formula; case; method; remark; initial-state Zr 3d XPS shift produced by the defect at a single atomic site 5.2 Å from its center [eV]
orthorhombic Hf0.5Zr0.5O2(100) on amorphous SiO2; "O vacancy with 2 Al in place of Hf and Zr beside it (charge -2; 1.0 Å into the orthorhombic Hf0.5Zr0.5O2 from the interface; nearest its centre are O at 1.9 Å, Si at 1.9 Å and Al at 2.0 Å) in a stack"; PBEsol on HSE06 geometries; "atoms' shifts narrowly missed their lab check; one small model of the interface; the alloy is an ordered stand-in"; -0.68